First-principles data

PET-MAD-S 1.6+D3(BJ) (machine-learned potential) run on AlGa₂As₃ (aluminum gallium arsenide) (space group No. 36) finished: volume per atom = 23 Å³/atom